tetragonal BiOS$_{2}$Sb (space group P4/nmm) | r²SCAN+rVV10 | conduction-band density of states effective mass: 1.31 m₀ | effective electron mass m$_{n}$* in the direction of lowest mass: 0.12 m₀ | maximum directional electron effective mass: 9.65 m₀ | vertical energy gap from the conduction band edge to the next band up: 0.13 eV | DOS effective mass m$_{d}$* for holes: 0.53 m₀ | smallest principal effective mass of holes: 0.04 m₀
trigonal TaTc$_{3}$WZr (space group P3m1) | r2SCAN | cell volume per atom: 16.1 Å³/atom
β-PbO (space group Pbcm) | rev-vdW-DF2 | calculated density: 9.33 g/cm³ | signed distance to the hull of all other phases (positive above): -188 meV/atom [experiment: density = 9.64 g/cm³ (massicot (orthorhombic))]
orthorhombic K$_{2}$MgP$_{2}$Zn (space group Pmmn) | HSE06 | theoretical bandgap energy: 1.61 eV
rhombohedral ZnSiO$_{3}$ (zinc metasilicate) (space group R$\bar{3}$c) | a calculation of effective masses (r²SCAN on HSE06's structure, without spin-orbit coupling) | direction-averaged hole mass: 2.15 m₀ | conduction-band density of states effective mass: 0.35 m₀ | effective electron mass m$_{n}$* in the direction of lowest mass: 0.34 m₀ | maximum directional electron effective mass: 0.40 m₀ | vertical energy gap from the conduction band edge to the next band up: 1.52 eV | DOS effective mass m$_{d}$* for holes: 3.50 m₀
Nb2O5 (space group P41212) | r2SCAN | calculated density: 4.51 g/cm³ | signed distance to the hull of all other phases (positive above): 6 meV/atom | cohesive energy per atom: 6.75 eV atom⁻¹ [experiment: Nb2O5 (phase not stated): density = 4.47 g/cm³ (theoretical (fully dense)), cohesive energy = 6.85 eV per atom (atomization enthalpy at 298 K, from measured heats, thermochemical cycle)]
orthorhombic NbRu$_{3}$Y$_{2}$ (space group Cmmm) | PBEsol | logarithmic average phonon frequency ω$_{log}$: 16.1 meV | λ⟨ω²⟩: 46 meV²
KIBr2Cl2 (space group Ima2) | r²SCAN+rVV10 | calculated density: 3.31 g/cm³ | signed distance to the hull of all other phases (positive above): 7 meV/atom | cohesive energy per atom: 2.21 eV atom⁻¹